## tetragonal CdZnTe2 [P-4m2, no. 115]
r2SCAN+rVV10 results
effective mass of electrons in the (001) plane: 0.11 m_e
electron effective mass along the c axis: 0.12 m_e